First-principles data

According to r²SCAN, B on Si's site with added H near the interface of SiO2 on Si(001) (0.6 Å into the Si from interface 1) (remark: one site in one model; shallow levels aren't counted) has a charge state of lowest formation energy over the whole Si band gap of 0.00 e.